PBEsol predicts that cubic Mg₃P₂ has a ΔHf of -0.66 eV atom⁻¹. When Mg3P2 (Ia-3) is measured, the formation enthalpy is -464 kJ/mol (298 K).

r2SCAN gives V2RuFe (P4/mmm) (remark: doubtful: it includes the strain energy of another functional's geometry) a ΔHf of -0.19 eV atom⁻¹.